DFT results

[r2SCAN meta-GGA] CaY₄Se₅ (calcium yttrium selenide) [I4/m, No. 87]: ⟨V_Bader⟩(Ca) = 13.3 Å^3, ⟨V_Bader⟩(Y) = 16.3 Å^3, ⟨V_Bader⟩(Se) = 32.6 Å^3
[r2SCAN+U] Ruddlesden-Popper Sr₃Cr₂O₇: modulus of rigidity (G) = 81.5 GPa, tensile modulus = 207 GPa, lateral contraction ratio ν = 0.27, density = 5.41 g/cc, bulk modulus (K) = 149 GPa, universal anisotropic index = 0.14